DFT results

Calculations on Sr<sub>3</sub>GeO (010) covered by W<sub>5</sub>Si<sub>3</sub> (100) with r2SCAN+rVV10 with HSE06 band edges (remark: this method failed a lab check: a barrier's change between two metals on one substrate) yield a Schottky barrier height for electrons of 0.936 eV and a Schottky barrier height for holes of -0.278 eV.

With r2SCAN with hybrid band edges, we obtain for a-Si<sub>0.7</sub>Sc<sub>0.3</sub>O<sub>1.13</sub>N<sub>0.48</sub> in contact with GaN (remark: a learned potential made the glass; this method failed a lab check: barrier for electrons) a CBO (Si<sub>0.7</sub>Sc<sub>0.3</sub>O<sub>1.13</sub>N<sub>0.48</sub> relative to GaN) of 2.58 eV.

Calculations on MgGeP<sub>2</sub> (001) covered by TiAlN<sub>2</sub> (001) [rock salt (100)] with r2SCAN+rVV10 with HSE06 band edges (remark: this method failed a lab check: a barrier's change between two metals on one substrate) yield a Schottky barrier height for electrons of 1.38 eV and a Schottky barrier height for holes of 0.705 eV.

With r2SCAN+rVV10 with HSE06 band edges, we obtain for P-3m1 TiTe2(0001) on P63mc CdS(11-20) (remark: this method failed a lab check: a barrier's change between two metals on one substrate) a Schottky barrier height for electrons of 0.807 eV and a Schottky barrier height for holes of 1.38 eV.

Calculations on Rb<sub>2</sub>PtS<sub>2</sub> (001) covered by Cu (100) with r2SCAN+rVV10 with HSE06 band edges (remark: this method failed a lab check: a barrier's change between two metals on one substrate) yield a Schottky barrier height for electrons of 1.91 eV and a Schottky barrier height for holes of 0.495 eV.

With r2SCAN+rVV10 with HSE06 band edges, we obtain for Pd(111) on Ca-ended CaSnO3(010) (orthorhombic perovskite structure) a Schottky barrier height for electrons of 1.17 eV.

With r2SCAN+rVV10 with HSE06 band edges, we obtain for 4H SiC (11-20) covered by HfSi (210) (remark: this method failed a lab check: a barrier's change between two metals on one substrate) a Schottky barrier height for electrons of 1.13 eV and a Schottky barrier height for holes of 2.01 eV.

Calculations on tetragonal PbTiO<sub>3</sub> (100) covered by WC (10-10) with r2SCAN+rVV10 with HSE06 band edges (remark: this method failed a lab check: a barrier's change between two metals on one substrate) yield a Schottky barrier height for electrons of 1.66 eV and a Schottky barrier height for holes of 1.20 eV.